Simulation summary

According to HSE06 hybrid DFT, spinel Cu₃Mn₃O₈ has a calculated smallest direct gap of 0.72 eV. According to HSE06 hybrid DFT, KTl2ScCl6 (R-3) has a calculated smallest direct gap of 4.91 eV, a calculated Eg (with SOC) of 4.73 eV and a calculated minimum direct band gap with spin-orbit coupling of 4.73 eV. According to GW (G0W0@r²SCAN), AgPS (#62) has a calculated smallest direct gap of 1.17 eV, a Z_VBM of 0.75, a quasiparticle weight at the conduction band minimum of 0.77, a calculated Eg (with SOC) of 1.00 eV and a calculated minimum direct band gap with spin-orbit coupling of 1.17 eV. According to HSE06 hybrid DFT, AgTeSe (#1) has a calculated smallest direct gap of 0.88 eV, a calculated Eg (with SOC) of 0.75 eV and a calculated minimum direct band gap with spin-orbit coupling of 0.85 eV.